DFT results

Q: What does HSE06 give for Ti on Hf's site next to interstitial O in monoclinic HfO2 [P21/c] (charge -1, spin 1/2, about C1 symmetry, nucleus: Ti with 7 O at 1.86 to 2.52 Å, part of the defect, 3.61 Å from the atom with the most spin) (remark: transition-metal guests' couplings missed their lab check; this charge is never the stable one)?
A: The ⁴⁷Ti principal hyperfine coupling constant (smallest in magnitude) is 0.00 MHz, the principal titanium-47 hyperfine parameter of intermediate magnitude is -0.09 MHz, the largest-magnitude principal value of the ⁴⁷Ti hyperfine tensor is -0.26 MHz and the core-polarization (CP) term of the ⁴⁷Ti contact hyperfine interaction is -0.08 MHz.

Q: What does HSE06 give for a defect pair of a titanium-for-hafnium substitution and a silicon-on-hafnium antisite (Ti_Hf–Si_Hf) in zircon-type hafnium silicate (charge +1, spin 1/2, about C1 symmetry, nucleus: Ti with 7 O at 1.88 to 2.17 Å, part of the defect, 5.41 Å from the atom with the most spin) (remark: transition-metal guests' couplings missed their lab check)?
A: The ⁴⁷Ti principal hyperfine coupling constant (smallest in magnitude) is -0.01 MHz, the principal titanium-47 hyperfine parameter of intermediate magnitude is 0.07 MHz, the largest-magnitude principal value of the ⁴⁷Ti hyperfine tensor is 0.08 MHz and the core-polarization (CP) term of the ⁴⁷Ti contact hyperfine interaction is -0.03 MHz.